First-principles data

Q: What does PBE give for InAlSb2 (P3m1)?
A: The lowest q = 0 optical phonon frequency ν_opt (minus sign if imaginary) is 38.07 cm⁻¹.

Task: estimate the PET-OMat-S (machine-learned potential) result for TiWCo2 (P4/mmm, tetragonal).
Answer: lowest q = 0 optical phonon frequency ν_opt (minus sign if imaginary) 132.2 cm⁻¹

Task: estimate the MACE-MPA-0+D3(BJ) (machine-learned potential) result for BeCd4Zn3O8 (Pm, monoclinic).
Answer: lowest q = 0 optical phonon frequency ν_opt (minus sign if imaginary) -206.5 cm⁻¹

Task: estimate the MACE-MPA-0+D3(BJ) (machine-learned potential) result for Al2SeS (R3m, rhombohedral).
Answer: lowest q = 0 optical phonon frequency ν_opt (minus sign if imaginary) 74.92 cm⁻¹

Task: estimate the SevenNet-l3i5 (machine-learned potential) result for P-Ti3AlC.
Answer: lowest q = 0 optical phonon frequency ν_opt (minus sign if imaginary) 179.3 cm⁻¹

Q: What does MACE-MPA-0 (machine-learned potential) give for GaNO4 (P3_121, trigonal)?
A: The lowest q = 0 optical phonon frequency ν_opt (minus sign if imaginary) is 71.04 cm⁻¹.

Task: estimate the MACE-MPA-0 (machine-learned potential) result for LiNb2O5 (Cmmm).
Answer: lowest q = 0 optical phonon frequency ν_opt (minus sign if imaginary) -284.9 cm⁻¹

Q: What does MACE-MPA-0 (machine-learned potential) give for Pb2NbSnO6 (Pmm2, orthorhombic)?
A: The lowest q = 0 optical phonon frequency ν_opt (minus sign if imaginary) is -78.86 cm⁻¹.